rhombohedral Sn2Ge5Pb in R3m, No. 160; HSE03; computed bandgap energy 0.00 eV
cubic RbVCl6 in F-43m, No. 216; PBEsol (remark: doubtful); mh* (harmonic average over directions) 1.688 m0